Simulation summary

Ca$_6$Zn$_2$O (P2$_1$/c) by r2SCAN+rVV10 => density 2.65 g/cm³, energy above competing phases 65 meV/atom, cohesive energy 2.94 eV/atom, states at Fermi level 0.85 per eV per atom
SmAlGe$_2$O$_7$ (P2$_1$/c) by hybrid DFT (HSE06) => density 5.48 g/cm³, energy above competing phases -5 meV/atom